rev-vdW-DF2 run on MoO2(acac)2 adsorbed on Mo(110) precovered with 3.4 C2H5 per nm², 1.75 nm² cell, acac: acetylacetonate (remark: this method missed its lab check on clean surfaces; an adsorbed state may be short-lived) finished: adsorption energy difference from the bare surface (positive if weaker) = 0.96 eV
optB88-vdW//rev-vdW-DF2 run on CH3CH(CH3)OH adsorbed on Ru(0001) precovered with 1.3 PhEt per nm², 1.59 nm² cell, PhEt: ethylbenzene (remark: the same calculation in rev-vdW-DF2 missed its lab check on clean surfaces; the clean surface's cell may differ in width) finished: adsorption energy difference from the bare surface (positive if weaker) = 0.08 eV